Computed values

chlorine-covered 2×1 silicon (001) surface, band of the Ge-Si stretch of Si bonded to three Cl and Ge (mixed with the symmetric Si-Cl stretch of Cl bonded to Si; skeletal bend at Si bonded to three Cl and Ge; one mode per cell) at the reacting site after the step SiCl2(g) + Cl* → SiCl3* (at a surface Ge atom next to Si), 2.4 nm² per periodic cell
functional: rev-vdW-DF2
remark: the product may have lower forms
d_avg of the bonds involved in the stretching mode: 2.403 Å

α-cristobalite SiO2(101) with 4.9 single silanols per nm², band of the C-H stretch of CH bonded to two C and Ru (mixed with the antisymmetric C-H stretch of CH3 bonded to C; one mode per cell) at the reacting site after the step O-H* + Ru(EtCp)(dmpd) → O-Ru(dmpd)* + EtCpH (dmpd = 2,4-dimethylpentadienyl), 1.6 nm² cell
functional: rev-vdW-DF2
remark: the product may have lower forms
d_avg of the bonds involved in the stretching mode: 1.098 Å

clean Ru(0001), band of the C-H stretch of CH bonded to two C and Ru (4 modes per cell) at the reacting site before the step C5H5* → C5H4* + H* (earlier: Cp is adsorbed alone), 1.0 nm² per periodic cell
functional: PBEsol
d_avg of the bonds involved in the stretching mode: 1.095 Å

uncovered amorphous InGaZnO₄, band of the symmetric C-H stretch of CH3 bonded to Al (one mode per cell) at the reacting site after the step AlMe2* → AlMe* + Me* (earlier: AlMe3 monomer dissociates at its bond to Me), 1.2 nm² per periodic cell
functional: PBEsol
remark: one small patch, and a learned potential made the glass; the product may have lower forms
d_avg of the bonds involved in the stretching mode: 1.104 Å

zinc-blende ZnS(110) with 1 ML of H₂S (one per surface Zn), one-third dissociated into SH and H, band of the antisymmetric S-H stretch of hydrogen-bonded SH2 bonded to Zn (one mode per cell) at the reacting site after the step S-H* + MoO2Cl2 → S-MoO2Cl* + HCl, 1.2 nm² per periodic cell
functional: r2SCAN+rVV10
remark: the product may have lower forms
d_avg of the bonds involved in the stretching mode: 1.368 Å
k∥ (Cartesian, interatomic, along the bond): 19.8 eV/Å²
dHB(H···S): 2.30 Å

hydroxylated α-Al₂O₃(11̄02) slab bearing 4.1 terminal and 4.1 bridged OH per square nanometer of surface, band of the O-H stretch of hydrogen-bonded OH bonded to three Al (the highest in wavenumber of 3 such; one mode per cell) at the reacting site after the step O-H* + SiMe3(NMe2) → O-SiMe3* + HNMe2, 1.2 nm² per periodic cell
functional: r2SCAN+rVV10
remark: the product may have lower forms
d_avg of the bonds involved in the stretching mode: 1.005 Å
k∥ (Cartesian, interatomic, along the bond): 31.2 eV/Å²
dHB(H···O): 1.69 Å

β-Si₃N₄(0001) with 6.0 NH₂/nm² and 6.0 NH/nm², band of the antisymmetric N-H stretch of weakly hydrogen-bonded NH2 bonded to Hf and Si (one mode per cell) at the reacting site after the step N-H* + HfCl4 → N-HfCl3* + HCl, 1.5 nm² per periodic cell
functional: PBEsol
remark: the product may have lower forms
d_avg of the bonds involved in the stretching mode: 1.025 Å

bare Mo(110), band of the N-H stretch of NH bonded to C and two Mo (one mode per cell) at the reacting site after the step aniline → NHPh* + H* (aniline dissociates at a bond to H), 1.1 nm² cell
functional: PBEsol
remark: the product may have lower forms
d_avg of the bonds involved in the stretching mode: 1.030 Å